crystal, space group, case, functional, remark, calculated Eg [eV], experiment
Ga₃B₂As₅, R3m, -, HISS+SOC, -, 0.94, -
ZnRb₂I₃Cl, Immm, -, DD-r2SCANH, -, 3.73, -
YHOSe, P2₁/m, -, HISS, -, 3.47, -
NiFe₅, P4/mmm, +3% uniaxial strain parallel to [001], hybrid DFT (HSE06), not the ground state, 0.00, -
SbSeCl, P63mc, -, HSE06+D3(BJ), -, 1.36, -
Zn₂Mg₂SeS₃, C2, -, hybrid DFT (HSE06), -, 3.63, -
In₄CuAg, P4/mmm, -, rev-vdW-DF2, -, 0.00, -
Al₃ZrHf₂, Cmmm, -, hybrid DFT (HSE06), -, 0.00, -
Ag₃ScAs₂O₈, C2/m, external pressure of 8 GPa, hybrid DFT (HSE06), doubtful: two programs disagree under PBEsol, 2.70, -
TiAg5, P4/mmm, on the lattice of ZrAg5, DFT (LDA), -, 0.00, -
Sr8Co3Ru, Pm-3m, on the lattice of Sr8RuIr3, DFT (LDA), -, 0.00, -
CdMgTe₂, Cm, -, DFT-PBEsol, -, 1.45, -
NbTi2, Fd-3m, -, hybrid DFT (HSE06), -, 0.00, "NbTi2 (phase not stated): band gap 0 eV (a metal, no gap)"
ZnLiRbF₆, P312, +1.5% uniaxial strain parallel to [0001], LAK, -, 0.00, -
Ag₂PbSe₂, P3̄m1, -, DFT (LDA), doubtful: the gap is so narrow that the bands may be crossed or inverted, 0.04, -
Cd2Zn2S3Se, Cmm2, +1.2% uniaxial strain along [010], r2SCAN0, -, 3.16, -